Simulation summary

With r2SCAN with hybrid band edges, we obtain for a-Ti0.9B0.1O1.19N0.51 on GaN (remark: a learned potential made the glass; this method missed its lab check) a hole barrier of -0.091 eV.
Calculations on Sr3CrTi2O9 (space group C2/m) with r2SCAN + SOC yield a magnetic anisotropy constant of 0.0064 MJ/m³ and a magnetic anisotropy energy of 0.0070 meV per magnetic atom.
Calculations on rhombohedral CoPd (space group R-3m) with r2SCAN + SOC yield an orbital moments (spins along a, Pd) of 0.029 μB.
Calculations on rhombohedral Pd3Au2In2 (space group R-3m) with DFT (r2SCAN) yield a field gradient Vzz (Au) of -10.5 ×10²¹ V/m², a field gradient's asymmetry (Au) of 0.00, a quadrupole coupling size (Au) of 139 MHz and a highest NQR line (Au) of 69.4 MHz.
With r2SCAN+rVV10 with HSE06 band edges, we obtain for I-42d CdSiAs2(110) on I4mm Pb2ZrTiO6(100) [perovskite (110)] a valence offset (film less substrate) of 1.78 eV and a conduction offset (film less substrate) of 0.12 eV.
With hybrid DFT (HSE06), we obtain for trigonal Cs2LiMnBr6 (space group P-3m1) a sizes of the largest moments within atomic spheres (Mn) of 4.18 μB.
With r2SCAN+rVV10, we obtain for NiAl(110) on an Al-terminated 211 MAX-structured Ta2AlC(0001) substrate a contact angle of 41 degrees.
Calculations on orthorhombic Sr2Au2Sb (space group Immm) with r2SCAN+rVV10 yield a field gradient Vzz (Au) of 37.5 ×10²¹ V/m² and a field gradient's asymmetry (Au) of 0.43.
Calculations on hexagonal ZrOsP (space group P-62m) with DFT (r2SCAN) yield a field gradient Vzz (Os) of -1.12 ×10²¹ V/m² and a field gradient's asymmetry (Os) of 0.29.
With r2SCAN + SOC, we obtain for orthorhombic K2CdPb (space group Cmcm) (remark: The undoped crystal's own electrons and holes change the coefficient by 10 μV/K or more up to 10¹⁸ per cm³ at 300 K, up to 10¹⁹ at 600 K and up to 10²⁰ at 900 K, and the second set's often at heavier doping and lower temperature too. Those values hang on the gap, and on giving electrons and holes the same relaxation time. r2SCAN usually makes a gap too narrow. HSE06 gives these bands a gap of 0.36 eV) a undoped Seebeck coefficient (c, 300 K) of -241 μV/K.
Calculations on hexagonal monosodium phosphoramidate (NaPO3NH3) (space group P63) with DFT (r2SCAN) yield a rms displacement at 298 K (Na, c) of 0.107 Å, a rms displacement at 298 K (Na, perpendicular to c) of 0.115 Å, a rms displacement at 298 K (P, c) of 0.095 Å, a rms displacement at 298 K (P, perpendicular to c) of 0.079 Å, a rms displacement at 298 K (O, c) of 0.118 Å and a rms displacement at 298 K (O, perpendicular to c) of 0.101 Å.
With hybrid DFT (HSE06), we obtain for a Ni_Si center in glassy Hf18.18Si18.18O45.45N18.18 (remark: this method missed its lab check in oxides; a learned potential made the glass) a standard deviation over sites of the vertical level above valence band (charge -1 to 0) of 0.30 eV.
With r2SCAN + SOC, we obtain for Mn4FeCo3 (space group Immm) a magnetic anisotropy constant of 0.48 MJ/m³ and a magnetic anisotropy energy of 0.036 meV per magnetic atom.
Calculations on hexagonal W3Te2Se4 (space group P-6m2) with r2SCAN + SOC (remark: The undoped crystal's own electrons and holes change the coefficient by 10 μV/K or more up to 10¹⁸ per cm³ at 600 K and up to 10¹⁹ at 900 K, and the second set's often at heavier doping and lower temperature too. Those values, of which some even have their sign reversed, hang on the gap, and on giving electrons and holes the same relaxation time. r2SCAN usually makes a gap too narrow. HSE06 gives these bands a gap of 0.77 eV) yield a undoped Seebeck coefficient (c, 300 K) of -1186 μV/K.
Calculations on rhombohedral Ba2MgIr (space group R3m) with r2SCAN+rVV10 yield an energy of formation of -0.16 eV per atom.
With r2SCAN+rVV10, we obtain for orthorhombic Pd3S(110)/orthorhombic Ba3P4(100) (remark: this method failed a lab check: work of separation) a work of separation of 2.03 J/m².